tetragonal TiMoN [P4/nmm] by HISS → elastic stiffness c33 557.2 GPa, elastic stiffness c44 139.6 GPa, Poisson's ratio (Voigt–Reuss–Hill average) 0.261, polycrystalline P-wave velocity 8.255 km/s, transverse elastic wave velocity in the polycrystal 4.692 km/s, Debye temperature Θ_D from the average sound velocity 688.4 K
hexagonal BeO [P63/m] by PBEsol → elastic stiffness c33 361.3 GPa, elastic stiffness c44 99.88 GPa, Poisson's ratio (Voigt–Reuss–Hill average) 0.261, polycrystalline P-wave velocity 10.93 km/s, transverse elastic wave velocity in the polycrystal 6.214 km/s, Debye temperature Θ_D from the average sound velocity 1022 K; vs expt.: BeO (P63mc): Poisson's ratio 0.26 (ceramic), longitudinal speed of sound 12.16 km/s (298 K), transverse speed of sound 7.3 km/s, Debye temperature 1173 K
tetragonal Hf2Ir2BiSb [P-4m2] by PBEsol → elastic stiffness c33 247.3 GPa, elastic stiffness c44 68.37 GPa, Poisson's ratio (Voigt–Reuss–Hill average) 0.316, polycrystalline P-wave velocity 4.215 km/s, transverse elastic wave velocity in the polycrystal 2.188 km/s, Debye temperature Θ_D from the average sound velocity 263.9 K
hexagonal Ti4GeC2S [P-6m2] by PBEsol → elastic stiffness c33 341.2 GPa, elastic stiffness c44 151.5 GPa, Poisson's ratio (Voigt–Reuss–Hill average) 0.207, polycrystalline P-wave velocity 8.147 km/s, transverse elastic wave velocity in the polycrystal 4.953 km/s, Debye temperature Θ_D from the average sound velocity 700.8 K
InSnTe3 [P-31m] by rVV10 → elastic stiffness c33 29.15 GPa, elastic stiffness c44 4.59 GPa, frequency of the highest optical mode at Γ in the computed cell 186.5 1/cm, Poisson's ratio (Voigt–Reuss–Hill average) 0.329
trigonal Sr3As2 [P-3m1] by r²SCAN (remark: doubtful: it relaxed to a cell whose proportions differ from the given one's by over 8%) → elastic stiffness c33 22.06 GPa, elastic stiffness c44 29.53 GPa, Poisson's ratio (Voigt–Reuss–Hill average) 0.294, polycrystalline P-wave velocity 3.284 km/s, transverse elastic wave velocity in the polycrystal 1.772 km/s, Debye temperature Θ_D from the average sound velocity 182.6 K
Ta2ZrV2N5 [P3m1] by PBEsol → elastic stiffness c33 816.7 GPa, elastic stiffness c44 202.0 GPa, Poisson's ratio (Voigt–Reuss–Hill average) 0.222, polycrystalline P-wave velocity 7.694 km/s, transverse elastic wave velocity in the polycrystal 4.598 km/s, Debye temperature Θ_D from the average sound velocity 702.5 K
tetragonal AgLaZnIn2 [I4mm] by PBEsol → elastic stiffness c33 106.4 GPa, elastic stiffness c44 41.69 GPa, Drude plasma energy ħω_p averaged over directions 4.903 eV, unscreened plasma energy in the basal plane 5.184 eV, unscreened plasma frequency along c 4.288 eV, directionally averaged resistivity–mean free path product 13.52 10⁻¹⁶ Ω m²
tetragonal AgCuTl2Se4 [I-42m] by PBEsol → elastic stiffness c33 60.92 GPa, elastic stiffness c44 22.96 GPa, frequency of the highest optical mode at Γ in the computed cell 195.9 1/cm, Poisson's ratio (Voigt–Reuss–Hill average) 0.369, polycrystalline P-wave velocity 3.242 km/s, transverse elastic wave velocity in the polycrystal 1.478 km/s
MgCuPd2 [P4/mmm] by HSE06 → elastic stiffness c33 161.8 GPa, elastic stiffness c44 79.90 GPa, Poisson's ratio (Voigt–Reuss–Hill average) 0.308, polycrystalline P-wave velocity 4.745 km/s, transverse elastic wave velocity in the polycrystal 2.499 km/s, Debye temperature Θ_D from the average sound velocity 341.8 K
tetragonal ordered AgGe0.5Sn0.5 [P4/mmm] by PBEsol → elastic stiffness c33 115.2 GPa, elastic stiffness c44 3.75 GPa, Drude plasma energy ħω_p averaged over directions 8.053 eV, unscreened plasma energy in the basal plane 8.291 eV, unscreened plasma frequency along c 7.554 eV, directionally averaged resistivity–mean free path product 9.356 10⁻¹⁶ Ω m²
rhombohedral CsNa2YCl6 [R3] by PBEsol → elastic stiffness c33 25.17 GPa, elastic stiffness c44 6.47 GPa, Poisson's ratio (Voigt–Reuss–Hill average) 0.320, polycrystalline P-wave velocity 2.945 km/s, transverse elastic wave velocity in the polycrystal 1.515 km/s, Debye temperature Θ_D from the average sound velocity 164.1 K
hexagonal La3CuAl3Si2 [P-62m] by PBEsol → elastic stiffness c33 144.8 GPa, elastic stiffness c44 76.90 GPa, Poisson's ratio (Voigt–Reuss–Hill average) 0.272, polycrystalline P-wave velocity 5.027 km/s, transverse elastic wave velocity in the polycrystal 2.814 km/s, Debye temperature Θ_D from the average sound velocity 336.2 K
trigonal BaSnV2O8 [P-3m1] by HISS+SOC → elastic stiffness c33 99.70 GPa, elastic stiffness c44 28.40 GPa, Poisson's ratio (Voigt–Reuss–Hill average) 0.314, polycrystalline P-wave velocity 5.380 km/s, transverse elastic wave velocity in the polycrystal 2.801 km/s, Debye temperature Θ_D from the average sound velocity 369.5 K
tetragonal LiBa2NTe [P4/mmm] by PBEsol → elastic stiffness c33 65.43 GPa, elastic stiffness c44 30.90 GPa, Poisson's ratio (Voigt–Reuss–Hill average) 0.236, polycrystalline P-wave velocity 3.930 km/s, transverse elastic wave velocity in the polycrystal 2.311 km/s, Debye temperature Θ_D from the average sound velocity 255.3 K
rhombohedral ordered SnS1.75Se0.25 [R3m] by PBEsol → elastic stiffness c33 87.06 GPa, elastic stiffness c44 24.17 GPa, Poisson's ratio (Voigt–Reuss–Hill average) 0.232, polycrystalline P-wave velocity 4.063 km/s, transverse elastic wave velocity in the polycrystal 2.400 km/s, Debye temperature Θ_D from the average sound velocity 276.2 K
tetragonal Ti3WNi2 [P4/mmm] by PBEsol → elastic stiffness c33 244.8 GPa, elastic stiffness c44 57.29 GPa, Drude plasma energy ħω_p averaged over directions 4.442 eV, unscreened plasma energy in the basal plane 4.701 eV, unscreened plasma frequency along c 3.873 eV, directionally averaged resistivity–mean free path product 8.173 10⁻¹⁶ Ω m²
trigonal YZrSnC [P-3m1] by PBEsol → elastic stiffness c33 201.7 GPa, elastic stiffness c44 66.27 GPa, Poisson's ratio (Voigt–Reuss–Hill average) 0.241, polycrystalline P-wave velocity 5.460 km/s, transverse elastic wave velocity in the polycrystal 3.190 km/s, Debye temperature Θ_D from the average sound velocity 391.3 K
hexagonal CaHgO2 [P63/mmc] by PBEsol → elastic stiffness c33 257.1 GPa, elastic stiffness c44 3.33 GPa, Poisson's ratio (Voigt–Reuss–Hill average) 0.395
trigonal Sc2GeSb2Te7 [P-3m1] by LDA → elastic stiffness c33 50.60 GPa, elastic stiffness c44 17.37 GPa, Poisson's ratio (Voigt–Reuss–Hill average) 0.256
rhombohedral LuAl3O6 [R3] by PBEsol → elastic stiffness c33 312.5 GPa, elastic stiffness c44 103.4 GPa, frequency of the highest optical mode at Γ in the computed cell 727.2 1/cm, Poisson's ratio (Voigt–Reuss–Hill average) 0.273, polycrystalline P-wave velocity 7.489 km/s, transverse elastic wave velocity in the polycrystal 4.188 km/s
tetragonal SrMg2As2 [I4/mmm] by PBEsol → elastic stiffness c33 78.32 GPa, elastic stiffness c44 1.55 GPa, optical transition energy (median) 3.249 eV, Poisson's ratio (Voigt–Reuss–Hill average) 0.372
rhombohedral Rb3CrO3F3 [R3] by HISS → elastic stiffness c33 43.48 GPa, elastic stiffness c44 13.68 GPa, Poisson's ratio (Voigt–Reuss–Hill average) 0.331, polycrystalline P-wave velocity 3.509 km/s, transverse elastic wave velocity in the polycrystal 1.765 km/s, Debye temperature Θ_D from the average sound velocity 225.0 K
tetragonal Ta5Pd2 [I4/mmm] by PBEsol → elastic stiffness c33 291.1 GPa, elastic stiffness c44 93.00 GPa, Poisson's ratio (Voigt–Reuss–Hill average) 0.343, polycrystalline P-wave velocity 4.479 km/s, transverse elastic wave velocity in the polycrystal 2.189 km/s, Debye temperature Θ_D from the average sound velocity 286.1 K